Zn4S3Se [P-4m2]
functional: Stillinger-Weber (force field)
lowest optical phonon at the zone centre (negative if imaginary): 75.46 cm⁻¹

rhombohedral C7Ge5Ti2 [R3m, rhombohedral]
functional: PET-OMat-S+D3(BJ) (machine-learned potential)
lowest optical phonon at the zone centre (negative if imaginary): 53.47 cm⁻¹

tetragonal copper(I) gallium oxide [I-42d, tetragonal]
functional: DFT-PBEsol
lowest optical phonon at the zone centre (negative if imaginary): -75.08 cm⁻¹

TlBiF4 [R-3m]
functional: DFT-PBEsol
lowest optical phonon at the zone centre (negative if imaginary): 34.30 cm⁻¹
mean electronic relative permittivity: 3.378
long-wavelength refractive index (mean over directions): 1.838
birefringence (extraordinary less ordinary index): 0.008

monoclinic CdH2O2, +3% biaxial strain in the (001) plane, other dimensions held
functional: DFT (r2SCAN)
lowest optical phonon at the zone centre (negative if imaginary): 68.06 cm⁻¹
mean electronic relative permittivity: 3.169
long-wavelength refractive index (mean over directions): 1.780
measured: unstrained CdH2O2 (P-3m1): refractive index 1.7 (at 589 nm, least principal value)

trigonal C2HfN2V3 [P3m1, trigonal]
functional: MACE-MPA-0 (machine-learned potential)
lowest optical phonon at the zone centre (negative if imaginary): 43.20 cm⁻¹

monoclinic AsB3PSb [Cm, monoclinic]
functional: DFT-PBEsol
lowest optical phonon at the zone centre (negative if imaginary): 145.9 cm⁻¹

trigonal Al2BaGe2O8 [P-3, trigonal]
functional: PET-OMat-S (machine-learned potential)
lowest optical phonon at the zone centre (negative if imaginary): 76.17 cm⁻¹
mean lattice thermal conductivity at 300 K: 3.079 W/(m K)
lattice thermal conductivity across the c axis at 300 K: 3.506 W/(m K)
lattice thermal conductivity along the c axis at 300 K: 2.224 W/(m K)
mean lattice thermal conductivity at 300 K with a single isotope of each element: 3.092 W/(m K)

tetragonal BaBrKSe [P4/mmm, tetragonal]
functional: DFT (r2SCAN)
lowest optical phonon at the zone centre (negative if imaginary): 47.90 cm⁻¹
mean lattice thermal conductivity at 300 K: 4.181 W/(m K)
lattice thermal conductivity across the c axis at 300 K: 4.405 W/(m K)
lattice thermal conductivity along the c axis at 300 K: 3.734 W/(m K)
mean lattice thermal conductivity at 300 K with a single isotope of each element: 4.241 W/(m K)

rhombohedral InSSbSn [R3m, rhombohedral]
functional: PET-OMat-S (machine-learned potential)
lowest optical phonon at the zone centre (negative if imaginary): 44.38 cm⁻¹

rhombohedral CaRaSe2 [R-3m, rhombohedral], on the lattice of RaPbSe2
functional: DFT-PBEsol
lowest optical phonon at the zone centre (negative if imaginary): 73.74 cm⁻¹
mean electronic relative permittivity: 5.617
long-wavelength refractive index (mean over directions): 2.370
birefringence (extraordinary less ordinary index): 0.030

monoclinic Ag2BaS2Se2Sn [C2, monoclinic], +1% biaxial strain in the (001) plane
functional: DFT (r2SCAN)
lowest optical phonon at the zone centre (negative if imaginary): 38.75 cm⁻¹

CsCl-type potassium hydride [Pm-3m, cubic], +2.4% biaxial strain in the (001) plane
functional: hybrid DFT (HSE06)
lowest optical phonon at the zone centre (negative if imaginary): 335.2 cm⁻¹

orthorhombic Al3Ni5 [Cmmm, orthorhombic], +2% biaxial strain in the (100) plane
functional: hybrid DFT (HSE06)
lowest optical phonon at the zone centre (negative if imaginary): 114.2 cm⁻¹

tetragonal La3RuZn2 [P4/mmm, tetragonal]
functional: hybrid DFT (HSE06)
lowest optical phonon at the zone centre (negative if imaginary): 49.00 cm⁻¹

trigonal Bi2O6Sr [P-31m, trigonal], +1.5% biaxial strain in the (10-10) plane
functional: DFT-PBEsol
lowest optical phonon at the zone centre (negative if imaginary): 82.08 cm⁻¹